Computed values

formula  case  method  remark  lower limit for the imaginary reaction-coordinate frequency of the activated complex [1/cm]
Si(100)(2×1) with two F atoms per dimer (one on each Si)  etch step Cl2(g) → Cl (on a further Si and a further Si) + Cl (on the site's own Si), with the surface's Si-Si parted (the first reaction of Cl2 near the Si-Si back bond of (*Si)2SiF2; once the site has reacted with 1 F2), lateral cell size: 1.18 nm²  r2SCAN+rVV10  so low a frequency is only rough  94
(101)-oriented alpha-cristobalite SiO2 with a silanol number of 4.9 OH/nm2 (all single silanols)  reaction O-GaMe2* + glycol → O-GaMe(OCH2CH2OH)* + CH4 (co-reactant's ligand exchange; following O-H* + GaMe3 → O-GaMe2* + CH4; the grafted Ga is bonded to one O and one OH of the surface), computational cell spanning 1.63 nm^2  r2SCAN+rVV10  -  1237